DFT results

r2SCAN-D4//ωB97X-D3(BJ) run on the gas-phase dissociation Se(OMe)2 → Se(OMe) + OCH3 (remark: not checked against measurements) finished: bond dissociation energy at 0 K = 2.24 eV
r2SCAN-D4//ωB97X-D3(BJ) run on the gas-phase dissociation GeH2(NH3) → GeH(NH3) + H (remark: not checked against measurements) finished: bond dissociation energy at 0 K = 2.93 eV
CCSD(T)//ωB97X-D3(BJ) run on vapor-phase SeH(NH2) splitting into neutral SeH and NH2 fragments (remark: not checked against measurements) finished: bond dissociation energy at 0 K = 2.32 eV
CCSD(T)//ωB97X-D3(BJ) run on gas-phase atomization of RhH to Rh + H (remark: not checked against measurements; a ground state's spin is unsure; an atom's spin-orbit lowering may be too small) finished: bond dissociation energy at 0 K = 2.88 eV
B2GP-PLYP-D3(BJ)//ωB97X-D3(BJ) run on gas-phase dissociation In(MeCp)Me2 → InMe2 + MeCp (remark: not checked against measurements) finished: bond dissociation energy at 0 K = 2.62 eV
CCSD(T)//ωB97X-D3(BJ) run on gas-phase dissociation ZnMeEt → ZnMe + C2H5 (remark: not checked against measurements) finished: bond dissociation energy at 0 K = 3.01 eV
ωB97M-V//ωB97X-D3(BJ) run on the gas-phase dissociation n-C6H14 → CH3CH2CH2CH2CH2 + CH3, parent molecule: hexane (remark: not checked against measurements) finished: bond dissociation energy at 0 K = 3.80 eV
r2SCAN-D4//ωB97X-D3(BJ) run on reaction ZrCl4(OH2)(g) → ZrCl3(OH2)(g) + Cl(g) (remark: not checked against measurements) finished: bond dissociation energy at 0 K = 4.81 eV